Calculated properties

1. NiCuAl3 intermetallic (R3m), (11-20) facet, d_slab = 6.9 Å: HISS (remark: doubtful) density of states N(E) averaged over approximately E_F ± 0.2 eV 0.307 states/eV per atom
2. V, (111) thin film, thickness: approx. 8 Å: DFT-PBEsol density of states N(E) averaged over approximately E_F ± 0.2 eV 1.492 states/eV per atom
3. NbPdZn2 intermetallic (P4/mmm), (110) facet, d_slab = 4.1 Å: DFT (r2SCAN) (remark: doubtful) density of states N(E) averaged over approximately E_F ± 0.2 eV 0.626 states/eV per atom
4. FeCo3Ga2 intermetallic (P4/mmm): DFT (r2SCAN) (remark: doubtful: the cells may be in different spin or electronic states, so their differences needn't come from the stated change) density of states N(E) averaged over approximately E_F ± 0.2 eV 0.327 states/eV per atom, spin polarization P close to the Fermi level 16.16 %
5. CsPdTe (cesium palladium telluride) (C2/m): vdW-DF3-opt1 density of states N(E) averaged over approximately E_F ± 0.2 eV 0.363 states/eV per atom
6. Hf3Au2CuAl3 intermetallic (P-62m), (10-10) facet, d_slab = 11.6 Å: DFT (r2SCAN) density of states N(E) averaged over approximately E_F ± 0.2 eV 0.580 states/eV per atom
7. Cu2VS4 (copper vanadium sulfide) (P-42m), freestanding sheet, 2L: DFT (r2SCAN) density of states N(E) averaged over approximately E_F ± 0.2 eV 0.813 states/eV per atom
8. Zr5GaSn2 intermetallic (I4/mcm), (100) facet, d_slab = 11.1 Å: DFT (r2SCAN) density of states N(E) averaged over approximately E_F ± 0.2 eV 1.014 states/eV per atom
9. Y2PdGe (yttrium palladium germanide) (Amm2): WC density of states N(E) averaged over approximately E_F ± 0.2 eV 0.519 states/eV per atom, avg. Fermi velocity v_F 3.284 10⁵ m/s
10. NiCu2Zn3 (P4/mmm), (110) surface, 7.5 Å film: DFT (LDA) (remark: doubtful) density of states N(E) averaged over approximately E_F ± 0.2 eV 0.438 states/eV per atom
11. Ti2PtNiAl2 intermetallic (P-6m2): DFT (LDA) density of states N(E) averaged over approximately E_F ± 0.2 eV 0.799 states/eV per atom
12. HfTi2C2 (hafnium titanium carbide) (R-3m), (11-20) facet, d_slab = 7.9 Å: r2SCAN+SOC density of states N(E) averaged over approximately E_F ± 0.2 eV 0.608 states/eV per atom
13. Zr3NbPd2 (P4/mmm), (101) surface, 12.7 Å film: BEEF-vdW density of states N(E) averaged over approximately E_F ± 0.2 eV 1.220 states/eV per atom
14. Hf3Si (hafnium silicide) (Pm-3m), (111) facet, d_slab = 12.2 Å: GAM density of states N(E) averaged over approximately E_F ± 0.2 eV 1.057 states/eV per atom
15. Ru2CoCuAl4 intermetallic, (110) thin film, thickness: approx. 8 Å: optPBE-vdW density of states N(E) averaged over approximately E_F ± 0.2 eV 0.617 states/eV per atom, largest local magnetic moment (spin contribution) 0.001 μ_B
16. Ta2RuAl3 intermetallic (P6_3/mmc), (10-10) facet, d_slab = 4.4 Å: optB88-vdW density of states N(E) averaged over approximately E_F ± 0.2 eV 0.570 states/eV per atom
17. Sr4Ag intermetallic (I4/m), (101) facet, d_slab = 11.2 Å: DFT-PBEsol density of states N(E) averaged over approximately E_F ± 0.2 eV 1.254 states/eV per atom
18. PtZn3 intermetallic (I4/mmm), (100) facet, d_slab = 7.6 Å: hybrid DFT (HSE06) density of states N(E) averaged over approximately E_F ± 0.2 eV 0.296 states/eV per atom
19. CaSn2Bi2 intermetallic (Cmcm): DFT-PBEsol (remark: doubtful) density of states N(E) averaged over approximately E_F ± 0.2 eV 0.399 states/eV per atom
20. FeRhCo2 intermetallic (I-4m2), (100) facet, d_slab = 7.2 Å: hybrid DFT (HSE06) density of states N(E) averaged over approximately E_F ± 0.2 eV 0.319 states/eV per atom, spin polarization P close to the Fermi level -39.35 %, largest local magnetic moment (spin contribution) 3.495 μ_B
21. CuAuO2 (copper gold oxide) (P6_3/mmc), (10-10) facet, d_slab = 10.3 Å: r2SCAN+D4 density of states N(E) averaged over approximately E_F ± 0.2 eV 0.443 states/eV per atom, spin polarization P close to the Fermi level -1.70 %, largest local magnetic moment (spin contribution) 0.024 μ_B
22. PtNi6Zn2 (C2/m), (100) surface, 7.6 Å film: DFT-PBEsol density of states N(E) averaged over approximately E_F ± 0.2 eV 1.269 states/eV per atom, spin polarization P close to the Fermi level -63.76 %, largest local magnetic moment (spin contribution) 0.673 μ_B
23. Zr3RhNi2Ga3 intermetallic (P-62m), (10-10) facet, d_slab = 17.9 Å: DFT (r2SCAN) density of states N(E) averaged over approximately E_F ± 0.2 eV 0.632 states/eV per atom
24. Zn2In3 (P4/mbm), (100) surface, 7.2 Å film: hybrid DFT (HSE06) density of states N(E) averaged over approximately E_F ± 0.2 eV 0.306 states/eV per atom
25. Ti2Ni2CuAl5 intermetallic (P4/mbm), (100) facet, d_slab = 13.0 Å: HSE12 density of states N(E) averaged over approximately E_F ± 0.2 eV 0.279 states/eV per atom
26. V4AgTe8 (vanadium silver telluride) (F-43m), (001) facet, d_slab = 5.4 Å: DFT (r2SCAN) density of states N(E) averaged over approximately E_F ± 0.2 eV 0.657 states/eV per atom, spin polarization P close to the Fermi level 52.86 %, largest local magnetic moment (spin contribution) 1.952 μ_B
27. HfNb4N5 (I4/m): DFT (r2SCAN) density of states N(E) averaged over approximately E_F ± 0.2 eV 0.309 states/eV per atom
28. AuSn intermetallic (Pnma), (100) facet, d_slab = 8.7 Å: r2SCAN+rVV10 density of states N(E) averaged over approximately E_F ± 0.2 eV 0.437 states/eV per atom
29. Ta2NbP3, (10-10) film, about 10 Å thick ({11-20} on the underlying hexagonal axes): mBEEF density of states N(E) averaged over approximately E_F ± 0.2 eV 0.428 states/eV per atom
30. Mg3La3Pt2Pd intermetallic (P-62m), (10-10) facet, d_slab = 19.8 Å: DFT (r2SCAN) density of states N(E) averaged over approximately E_F ± 0.2 eV 0.790 states/eV per atom
31. Ta3W4Cr intermetallic (P4/mmm), (110) facet, d_slab = 6.7 Å: DFT (r2SCAN) density of states N(E) averaged over approximately E_F ± 0.2 eV 0.876 states/eV per atom
32. Co2NiAl intermetallic (I-4m2), (100) facet, d_slab = 7.3 Å: hybrid DFT (HSE06) density of states N(E) averaged over approximately E_F ± 0.2 eV 0.203 states/eV per atom, spin polarization P close to the Fermi level 12.67 %, largest local magnetic moment (spin contribution) 2.215 μ_B